Computed values

gaseous As(iPr)Cl2, name: dichloro(isopropyl)arsine
functional: ωB97M-V//ωB97X-D3(BJ)
vertical ionization energy: 9.49 eV

gaseous Ga(C5Me5), name: (pentamethylcyclopentadienyl)gallium
functional: B2GP-PLYP-D3(BJ)//ωB97X-D3(BJ)
remark: not checked against measurements
vertical ionization energy: 7.76 eV

gaseous TiHF, name: fluorohydridotitanium
functional: ωB97M-V//ωB97X-D3(BJ)
remark: not checked against measurements
vertical ionization energy: 7.84 eV
adiabatic ionization energy: 7.61 eV

gaseous InMe2(OSiH3), name: dimethyl(siloxo)indium
functional: PBE0-D3(BJ)//ωB97X-D3(BJ)
remark: not checked against measurements
vertical ionization energy: 9.31 eV
adiabatic ionization energy: 8.63 eV
electron affinity E(optimized neutral) − E(optimized anion): 0.77 eV
negative-ion vertical detachment energy: 1.71 eV

gaseous InMe2(hfac), name: (hexafluoroacetylacetonato)dimethylindium
functional: PBE0-D3(BJ)//ωB97X-D3(BJ)
remark: not checked against measurements
vertical ionization energy: 9.15 eV
adiabatic ionization energy: 8.70 eV
VEA: 1.14 eV
electron affinity E(optimized neutral) − E(optimized anion): 1.76 eV
negative-ion vertical detachment energy: 2.33 eV

gaseous POF2, name: difluorooxophosphorus
functional: CCSD(T)//ωB97X-D3(BJ)
remark: not checked against measurements
vertical ionization energy: 11.28 eV
adiabatic ionization energy: 9.98 eV
VEA: 2.45 eV
electron affinity E(optimized neutral) − E(optimized anion): 3.28 eV
negative-ion vertical detachment energy: 3.98 eV

gaseous OsO2F2, name: difluorodioxoosmium
functional: ωB97M-V//ωB97X-D3(BJ)
remark: not checked against measurements
vertical ionization energy: 11.06 eV
adiabatic ionization energy: 10.61 eV
VEA: 2.31 eV
electron affinity E(optimized neutral) − E(optimized anion): 3.03 eV
negative-ion vertical detachment energy: 4.11 eV

gaseous CuCl(PMe3), name: chloro(trimethylphosphine)copper
functional: ωB97M-V//ωB97X-D3(BJ)
remark: not checked against measurements; the double hybrid and the other functionals disagree
vertical ionization energy: 8.81 eV
adiabatic ionization energy: 8.51 eV

gaseous Rh(NH3), name: amminerhodium
functional: CCSD(T)//ωB97X-D3(BJ)
remark: not checked against measurements; spin-contaminated
vertical ionization energy: 6.03 eV
adiabatic ionization energy: 6.05 eV

gaseous tBu-amd, name: the neutral radical of the N,N'-di-tert-butylacetamidinato ligand
functional: r²SCAN-D4//ωB97X-D3(BJ)
remark: not checked against measurements
vertical ionization energy: 8.11 eV
ionization energy (adiabatic, cation rearranged): 5.28 eV
VEA: 1.72 eV
negative-ion vertical detachment energy: 1.99 eV

gaseous [CuF]2, name: copper monofluoride dimer
functional: r²SCAN-D4//ωB97X-D3(BJ)
remark: the double hybrid and the other functionals disagree
vertical ionization energy: 9.22 eV

gaseous LaCl3(NHMe2), name: trichloro(dimethylamine)lanthanum
functional: r²SCAN-D4//ωB97X-D3(BJ)
remark: not checked against measurements
vertical ionization energy: 9.68 eV
adiabatic ionization energy (cation is a weakly bound complex of fragments): 8.51 eV
VEA: 0.27 eV
electron affinity E(optimized neutral) − E(optimized anion): 0.72 eV
negative-ion vertical detachment energy: 1.28 eV

gaseous NbCl5(PH3), name: pentachloro(phosphine)niobium
functional: r²SCAN-D4//ωB97X-D3(BJ)
remark: not checked against measurements
vertical ionization energy: 9.92 eV
VEA: 2.34 eV
electron affinity E(optimized neutral) − E(optimized anion): 2.79 eV
negative-ion vertical detachment energy: 2.95 eV

gaseous AuCl(CNMe), name: chloro(methyl isocyanide)gold
functional: ωB97M-V//ωB97X-D3(BJ)
remark: not checked against measurements
vertical ionization energy: 9.34 eV
adiabatic ionization energy: 9.27 eV
electron affinity E(optimized neutral) − E(optimized anion): 0.55 eV
negative-ion vertical detachment energy: 1.86 eV

gaseous PCl2(NEtMe), name: dichloro(ethylmethylamino)phosphine
functional: r²SCAN-D4//ωB97X-D3(BJ)
remark: not checked against measurements
vertical ionization energy: 8.92 eV
electron affinity E(optimized neutral) − E(optimized anion): 0.97 eV
negative-ion vertical detachment energy: 2.95 eV

gaseous Rh(acac)(C2H4), name: (acetylacetonato)(ethylene)rhodium
functional: ωB97M-V//ωB97X-D3(BJ)
remark: not checked against measurements
vertical ionization energy: 7.21 eV
adiabatic ionization energy: 7.01 eV
VEA: 0.32 eV
electron affinity E(optimized neutral) − E(optimized anion): 1.05 eV
negative-ion vertical detachment energy: 1.84 eV